## Si diffusion along the Σ7 (21-30)[0001] symmetric tilt grain boundary in hcp Ru
r²SCAN results
remark: this method missed its lab check
migration barrier of the pair of substitutional Si and a vacancy on Ru sites (along [0001]): 2.39 eV
migration barrier of the pair of substitutional Si and a vacancy on Ru sites (along [4-510]): 3.23 eV
migration barrier of the Si interstitial or interstitialcy (along [0001]): 1.02 eV